monoclinic zirconium oxide, La dopant on a Zr site next to an O vacancy, charge 0, spin 1/2, on the O site with 3 Zr at a mean 2.09 Å, about C1 symmetry, nucleus: Zr with 7 O at 2.04 to 2.29 Å, 3.46 Å from the atom with the most spin | HSE06 (remark: hardly checked against measurements for such a metal; much of the isotropic part may be the PAW potential's error; the isotropic part is numerically unsure by about 3 MHz; the orbital term is left out, and may be large; the isotropic part lacks core polarization) | ⁹¹Zr isotropic hyperfine coupling constant: -8.24 MHz